Computed values

With HSE, we obtain for VK5O4F2 (Amm2) a computed direct gap Eg^dir of 5.59 eV and a computed band-gap energy (incl. SOC) of 5.57 eV.

Calculations on AgCuCdSiSe4 (I-4) with HSE yield a computed direct gap Eg^dir of 1.38 eV and a computed band-gap energy (incl. SOC) of 1.34 eV.